According to SCAN, a neutral Ge-on-Te antisite defect (Ge_{Te}) in α-germanium telluride (+1.6% biaxial (0001) strain, 32-atom supercell, Ge-rich conditions) (remark: doubtful: it includes the strain energy of another functional's geometry) has a defect formation energy of 1.4 eV. According to DFT-PBE, Hf₂Nb₂C₂PN (I4/mmm) has a DOS near EF (about ±0.4 eV) of 0.403 states/eV per atom. According to DFT (LDA), a nanosheet of WMo₃S₈ (Cm) (1 ML) (remark: doubtful: it includes the strain energy of another functional's geometry) has a ΔHf of -1.0 eV/atom. At the DFT-PBE level, the (110) surface plane of rock-salt lutetium monoselenide (15.9 Å thin film) shows a DOS near EF (about ±0.2 eV) of 0.608 states/eV per atom. According to DFT-PBE, the (100) surface plane of Na₅Cl₃I₂ (C2/m) (18.4 Å thin film) has an EA of 3.0 eV. At the r²SCAN+rVV10 level, Ta substituting for Nb (Ta_{Nb}) in NbWSe₃Te (P3m1) (substitution level 1/4) (remark: doubtful: the average over energy may be far from the value at the Fermi level itself, and can even change the other way) shows a DOS near EF (about ±0.4 eV) of 0.424 states/eV per atom. According to WC, the (010) surface plane of ZnSnAsP (Cc) (4.1 Å thin film) has an EA of 4.2 eV. At the PW91 level, Ga substituting for Si (Ga_{Si}) (site 2 of 2) in Si₃As₄ (P31c) (substitution level 1/12) shows a theoretical gap between the highest occupied and lowest unoccupied levels of 0.000 eV. According to DFT-PBEsol, the (112̄0) surface plane of MoWN₂ (P6̄m2) (5.7 Å thin film) has a DOS near EF (about ±0.2 eV) of 0.400 states/eV per atom. At the DFT-HSE06 level, InGaSe₂ (R3m) shows a theoretical direct band gap of 1.141 eV. At the DFT-r2SCAN level, the (001) surface plane of TiAu₄ (I4/m) (7.9 Å thin film) shows a work function of 4.5 eV. At the DFT-PBEsol level, the (10-10) surface of breithauptite (NiSb) (P63/mmc) (10.2 Å film) shows an average nearest-neighbour interatomic distance of 2.519 Å, a separation of the film's two opposite outermost atomic planes of 8.761 Å and a smallest interatomic separation of 2.473 Å. At the DFT-PBE level, a neutral Al vacancy (V_{Al}) (site 2 of 4) in Cu₃Al₅ (Pmm2) (32-atom supercell) shows a DOS near EF (about ±0.4 eV) of 0.338 states/eV per atom. At the PBE+SOC level, rock-salt indium nitride (Fm3̄m) shows a DOS near EF (about ±0.2 eV) of 0.015 states/eV per atom. At the PBE+D3(BJ) level, a nanosheet of TaWS₄ (Cm) (4 ML) shows a work function of 5.9 eV. According to PBE+D3, a (110)-cut slab of indium antimonide (InSb) (~9 Å thick, outermost Sb replaced by P) has a theoretical Eg of 0.5 eV.